compound; symmetry; system; method; result
V₂MoRu₃ (110) surface; P4/mmm; 8.2 Å film; HISS; density of states N(E) averaged over approximately E_F ± 0.2 eV 0.510 states/eV per atom
In₄Ga₂As₃Sb₃; Pm; -; HSE12s; density of states N(E) averaged over approximately E_F ± 0.4 eV 0.039 states/eV per atom